Calculated properties

| Formula | Space group | Case | Functional | Principal EFG component Vzz at Bi [10²¹ V/m²] | Bi quadrupolar asymmetry parameter ηQ | Quadrupolar coupling constant CQ of ²⁰⁹Bi [MHz] | Highest ²⁰⁹Bi NQR frequency [MHz] |
|---|---|---|---|---|---|---|---|
| Bi6IrO12 | No. 148 | element: Bi | DFT (r2SCAN) | -25.54 | 0.86 | 260.6 | 40.7 |